Q: What does DFT (PBEsol) give for cobalt substituted on the Al sublattice at the symmetric (101)[010] tilt grain boundary in θ-CuAl₂ (boundary loaded with 1.08 solute atoms per nm²) (remark: not checked against measurements; a lower structure of the clean boundary exists)?
A: The segregation energy from the same sort of site in bulk CuAl2 (negative if bound) (most stable site) is -1.00 eV.